r2SCAN+rVV10 with HSE06 band edges gives Pm-3m KZnF3(110) on Pnma LaGaO3(001), fit 2 a hole barrier from KZnF₃ into LaGaO₃ of -1.69 eV and an electron barrier from LaGaO₃ into KZnF₃ of -0.821 eV. r2SCAN+rVV10 predicts that Fm-3m Co2MnSi(111) on Fd-3m C(111) has a smallest cross-interface atomic separation of 1.86 angstrom. r2SCAN+rVV10 with HSE06 band edges predicts that monolayer phosphorene on ZrN(100) (remark: this method failed a lab check: a barrier's change between two contacts, against spectra) has an n-SBH of 0.128 eV and a p-SBH of 1.39 eV. HSE06 + SOC predicts that In0.5Al0.1875Ga0.3125As/In0.625Al0.375As on InP(001) has an electron barrier from In₀.₅Al₀.₁₈₇₅Ga₀.₃₁₂₅As into In₀.₆₂₅Al₀.₃₇₅As of 0.157 eV, a hole barrier from In₀.₅Al₀.₁₈₇₅Ga₀.₃₁₂₅As into In₀.₆₂₅Al₀.₃₇₅As of 0.0611 eV, a calculated band gap Eg of In₀.₅Al₀.₁₈₇₅Ga₀.₃₁₂₅As of 0.931 eV and a calculated band gap Eg of In₀.₆₂₅Al₀.₃₇₅As of 1.15 eV.